Simulation summary

[WC] tetragonal YScRhPt(110) in P4mm, No. 99, thickness t = 11.7 Å: calculated electronic band gap = 0.00 eV
[DFT (PBEsol)] V3Mo2Ru in Cmmm: calculated electronic band gap = 0.00 eV
[HSE06 hybrid DFT] V3Cr5 in P4/mmm: calculated electronic band gap = 0.00 eV
[HSE06 hybrid DFT] tetragonal Ga₃Al₂As₅(100) in I4̄m2, No. 119, thickness t = 4.0 Å: calculated electronic band gap = 2.45 eV [lab value: Al0.40Ga0.60As (alloy, F-43m): band gap 1.92 eV (film, 296 K, band-edge photoluminescence peak energy, composition by AES)]
[HSE06 hybrid DFT] Sc3Ir2Ga4, (001) film, about 14 Å thick (on the ordered crystal's own axes), with Zn for the outermost Ga: calculated electronic band gap = 0.00 eV
[r2SCAN meta-GGA] tetragonal Mg₃Sc₄Ru(110) in P4/mmm, No. 123, thickness t = 6.8 Å: calculated electronic band gap = 0.00 eV
[HSE06 hybrid DFT] Cd3HgSe4 in Cm: calculated electronic band gap = 0.86 eV
[r²SCAN+SOC] orthorhombic TiNbMo₄(100) in Cmmm, No. 65, thickness t = 8.9 Å: calculated electronic band gap = 0.00 eV
[MS1] orthorhombic UReB₄(010) in Cmmm, No. 65, thickness t = 4.6 Å: calculated electronic band gap = 0.00 eV
[r2SCAN meta-GGA] orthorhombic MgZr₃Pt₂PdIn₂(010) in Amm2, No. 38, thickness t = 6.5 Å: calculated electronic band gap = 0.00 eV
[HSE06 hybrid DFT] triclinic Pd₅S in P1̄, No. 2: calculated electronic band gap = 0.00 eV
[DFT-LDA] monoclinic Au₂Ag₈Zn(001) in C2/m, No. 12, thickness t = 12.3 Å: calculated electronic band gap = 0.00 eV
[HISS] scheelite LiYF₄(001), thickness t = 10.7 Å: calculated electronic band gap = 10.04 eV [lab value: bulk LiYF4 (scheelite, I41/a): band gap 10.3 eV (single crystal)]
[r2SCAN meta-GGA] Sn6PbGeSi4 in C222: calculated electronic band gap = 0.00 eV
[DFT (PBEsol)] tetragonal MoRu₄Al₃(100) in I4/mmm, No. 139, thickness t = 4.2 Å: calculated electronic band gap = 0.00 eV
[HISS+SOC] CsTlTe in P3m1, (11-20) surface, 12.4 Å film: calculated electronic band gap = 1.58 eV